Computed values

| compound | space group | case | functional | remark | result | expt. |
|---|---|---|---|---|---|---|
| trigonal ordered GaTe<sub>0.5</sub>Se<sub>0.5</sub> | P-3m1 | sheet, 2 layers | PBE+D3(BJ) | - | mean distance to the closest neighbouring atom 2.513 Å; thickness between the outermost atoms 12.94 Å; mean interlayer spacing ⟨d⟩ 7.914 Å | - |
| TaS4 | P4/mcc | - | r2SCAN | - | lattice parameter a 5.537 Å; unit-cell parameter c 6.154 Å; density 5.443 g/cm³; mean distance to the closest neighbouring atom 2.258 Å; average distance from Ta to its 8 nearest neighbors 2.559 Å | - |
| Ga3Al5As8 | P3m1 | Zn substituting for Ga (site 2 of 3), 1 in 9 | PBE | - | lattice parameter a 4.045 Å; unit-cell parameter c 26.75 Å; avg. dopant–NN distance (4 neighbors) 2.478 Å; volumetric strain based on volume per atom -0.161 % | - |
| monoclinic RuCoSi<sub>2</sub> | P2<sub>1</sub> | - | PBE | doubtful: it includes the strain energy of another functional's geometry | formation energy -0.5 eV atom⁻¹ | - |
| monoclinic Ta<sub>5</sub>Nb(100) | P2/m | 5.7 Å film | PBEsol | - | surface formation energy 2.9 J/m² | - |
| chalcopyrite AgInS<sub>2</sub>(110) | I-42d | 8.4 Å film | PBE | - | electron affinity 4.6 eV | - |
| orthorhombic ordered RuP<sub>0.5</sub>As<sub>0.5</sub> | Pmn2<sub>1</sub> | - | PBEsol | - | atomic volume 14 Å³/atom | - |
| alpha-Ti | P6<sub>3</sub>/mmc | - | r2SCAN | - | lattice parameter a 2.934 Å; unit-cell parameter c 4.641 Å | a = 2.95, c = 4.681 Å (α (hcp), XRD) |